Computed values

## oxygen vacancy (V_O) in the vicinity of the GeO$_2$/Ge(001) interface, 2.1 Å into the amorphous GeO2 from interface 1, total charge 0, reaction: Ge-Ge + H2O → Ge-OH + H-Ge
RPBE results
remark: one path at one site in one model; not checked against measurements
relative energy of the initial state (zero: separated neutral site and H$_2$O gas molecule): 0.70 eV
relative energy of the final state (zero: separated neutral site and H$_2$O gas molecule): 1.52 eV

## normal Si-N bond in the near-interface region of Si$_3$N$_4$ on the polar faces of Al$_{0.25}$Ga$_{0.75}$N, 1.1 Å into the amorphous Si3N4 from interface 2, the N face, (000-1), of Al0.25Ga0.75N against Si3N4, total charge 0, reaction: Si-N + H2O → Si-OH + H-N
r²SCAN+rVV10 results
remark: one path at one site in one model; the bonds that change differ from those named; an end point may not be fully relaxed; may include a change elsewhere in the stack; not checked against measurements
relative energy of the initial state (zero: separated neutral site and H$_2$O gas molecule): -0.39 eV